MnCu5 in Amm2 by PET-OMat-S (machine-learned potential) (remark: not the ground state) => bulk modulus B_0 73 GPa
Cd₃Mg₃TeS₃Se₂ in Cm by SevenNet-l3i5 (machine-learned potential) => Voigt–Reuss–Hill shear modulus 15.89 GPa, Young's modulus (Voigt–Reuss–Hill average) 42.74 GPa, polycrystalline Poisson's ratio ν (Hill average) 0.345, polycrystalline longitudinal elastic wave velocity v_l 4.109 km/s, aggregate shear-wave velocity V_S 1.999 km/s, elastic-constant Debye temperature T_D 221.4 K
Pb₄Cu₄TeSSe₄ in P-1, -1.2% (100) biaxial strain by vdW-DF3-opt2 => E_strained − E_unstrained 1.068 meV/atom, mean in-plane normal stress in the tension-positive convention -0.521 GPa
Ta₄RhSi (tantalum rhodium silicide) in I422 by optB86b-vdW => electronic DOS in a window of about ±0.2 eV centered on the Fermi energy 0.837 states/eV per atom
rock salt TaC in Fm-3m by GGA-PBEsol => lattice parameter a 4.443 Å, volumetric mass density 14.61 g/cm3, mean nearest-neighbor separation 2.222 Å; vs experiment: a = 4.453 Å (B1 (NaCl type)), density 14.5 g/cm³ (cubic, 293 K)
In3BAs4 in Imm2 by GGA-PBEsol => atomic volume 25 Å³ per atom
intermetallic OsRhPtNi in Pmmm by r²SCAN => maximum distance from Ni to its first-shell neighbors 2.684 Å
intermetallic Sc₃Ag₂In in P4/mmm by revTPSS => electronic DOS in a window of about ±0.2 eV centered on the Fermi energy 0.851 states/eV per atom
Sm3S4 in I-43d by r²SCAN (remark: doubtful: it includes the strain energy of another functional's geometry) => formation enthalpy -2.4 eV atom⁻¹
CdGa₄Sb₄S in R3m by vdW-DF2 => atomic volume 32 Å³ per atom
γ-Nb4N3 in I4/mmm, +1.5% uniaxial strain along [110] by GGA-PBEsol => atomic volume 12 Å³ per atom
intermetallic CoPt₆Al in P4/mmm by PET-OMat-S (machine-learned potential) => atomic volume 15 Å³ per atom